First-principles data

Formula  Space group  System  Method  Remark  Result
wurtzite GaN  P63mc  O on N's site next to a vacancy of Ga, charge 0, spin 1, about Cs symmetry  r²SCAN on HSE06 geometries  the ground state is unsure  total gallium spin population -0.03 electrons; total nitrogen spin population 2.03 electrons; total oxygen spin population 0.00 electrons
InGaZnO₄  P2/m  oxygen–indium divacancy, Ga and Zn ordered in rows, charge 0, spin 1/2, on the In site with 6 O at a mean 2.19 Å and the O site with 3 In and 1 Zn at a mean 2.12 Å, about Cs symmetry  PBEsol on HSE06 geometries  -  total gallium spin population 0.00 electrons; total indium spin population -0.01 electrons; total oxygen spin population 0.95 electrons; total zinc spin population 0.07 electrons